DFT results

low-density a-InGaZnO<sub>4</sub> (ρ = 4.75 g/cm³), Zn atom (bonded to 4 O at 1.89 to 2.08 Å), melt-quench model no. 3, without defects | r2SCAN with semicore states (remark: such values missed their lab check; a learned potential made the glass; the sign means little, as η is near 1) | zinc-67 quadrupolar coupling C_Q -21.9 MHz